PtTe (R-3m), (0001) surface
functional: RPBE
adsorption energy of OH by RPBE: 1.03 eV
adsorption energy of OOH by RPBE: 4.31 eV
adsorption energy of OH less that of OOH by RPBE: -3.281 eV

β′-AgZn (Pm-3m), (110) surface
functional: RPBE
remark: relaxed again to a volume 8% larger than its try's
adsorption energy of OH by RPBE: 0.17 eV
adsorption energy of Cl by RPBE: -0.58 eV
adsorption energy of Cl less that of OH by RPBE: -0.743 eV

Bi5Pt2 (C2/c), (100) face
functional: RPBE
adsorption energy of OH by RPBE: 0.57 eV
adsorption energy of OOH by RPBE: 3.75 eV
adsorption energy of OH less that of OOH by RPBE: -3.178 eV

Tb3Cu2Ge4 (C2/m)
functional: RPBE
remark: −1.68 eV and −1.45 eV on other faces
adsorption energy of OH by RPBE: -1.07 eV

Zr2TiN2 (Immm), slab: large
functional: RPBE
remark: −1.36 eV on another face
adsorption energy of OH by RPBE: -1.655 eV

Pt4NdNa (F-43m)
functional: RPBE
remark: −0.68 eV on another face
adsorption energy of OH by RPBE: -1.01 eV

Pt2Te (P63/mmc), (11-22) face
functional: RPBE
adsorption energy of OH by RPBE: 1.11 eV
adsorption energy of OOH by RPBE: 4.32 eV
adsorption energy of OH less that of OOH by RPBE: -3.21 eV

Ni16Hf6Ge7 (Fm-3m), (110) face
functional: RPBE
adsorption energy of OH by RPBE: -1.83 eV
adsorption energy of Cl by RPBE: -2.22 eV
adsorption energy of Cl less that of OH by RPBE: -0.389 eV